PBEsol on HSE06 geometries gives interstitial H (charge -1; 3.3 Å into the amorphous Al2O3 from the interface at the Ga face (0001) of GaN; nearest its centre are H at 0.0 Å, Al at 1.6 Å and Al at 1.7 Å) in a stack of Al2O3 on GaN(0001) (remark: atoms' shifts narrowly missed their lab check; one small model of the interface; the glass has partly ordered; includes a wider rearrangement of the stack) an initial-state Al 2p binding-energy shift caused by the defect (one atom 1.6 Å from the defect's centre) of -0.38 eV, an initial-state Al 2p binding-energy shift caused by the defect (one atom 1.7 Å from the defect's centre) of -0.38 eV, an initial-state O 1s binding-energy shift caused by the defect (one atom 2.3 Å from the defect's centre) of -0.57 eV, an initial-state O 1s binding-energy shift caused by the defect (mean over 2 atoms 2.4 Å from the defect's centre, the lower in value of 2 sorts there) of -0.37 eV, an initial-state O 1s binding-energy shift caused by the defect (mean over 2 atoms 2.4 Å from the defect's centre, the higher in value of 2 sorts there) of -0.30 eV and an initial-state O 1s binding-energy shift caused by the defect (one atom 2.5 Å from the defect's centre) of -0.52 eV.